Simulation summary

Compound & Space group & Method & Remark & Formation energy per atom [eV per atom] \\
\hline
ZrNF & #216 & PBEsol & - & -2.44 \\
In$_{2}$C$_{3}$N$_{6}$ & #167 & r2SCAN & doubtful: it includes the strain energy of another functional's geometry & -0.07 \\
In3Ga2 & I4/mmm & PBE & - & 0.02 \\
HfZrO$_{4}$ & #11 & LAK & doubtful: it includes the strain energy of another functional's geometry & -3.84 \\
B$_{3}$As$_{2}$Sb & #44 & LDA & - & 0.14 \\
Ba$_{2}$TiVO$_{6}$ & #123 & PBE & - & -2.90 \\
half-Heusler LuNiSb & F-43m & MACE-MPA-0 (machine-learned potential) & - & -0.90 \\
CaMgMn3O8 & Cm & PBEsol & - & -2.20 \\